Computed values

compound & case & functional & remark & Bader charge of N (ground state) [e] & Bader charge of N (with the core hole, counting its charge) [e] \\
\hline
Si$_{3}$N$_{4}$(0001) (β phase, NH$_{2}$: 6.0 nm⁻², NH: 6.0 nm⁻²) & surface N atom (bonded to 2 H and Si, and to Mg of the adsorbate; donating an H bond to N; 0.1 Å above the adsorbate-free surface's top heavy atom) beside intact adsorbed MgCp2, at a coverage of 0.67/nm² & r²SCAN on r²SCAN+rVV10 geometries & partly dissociated, with a bond stretched by over 18% & -1.72 & -1.51 \\